First-principles data

* ZrW2N3 in Cmc21: PET-MAD-S 1.6 (machine-learned potential) V/N 11 Å3/atom
* ordered Cd0.75Zn0.25Se in Pmm2, no. 25: DFT (LDA) V/N 26 Å3/atom
* CaMgF4 in P4/mmm, no. 123: MACE-MPA-0 (machine-learned potential) V/N 12 Å3/atom
* Li8SiGeO8 in Amm2: MACE-MPA-0 (machine-learned potential) V/N 10 Å3/atom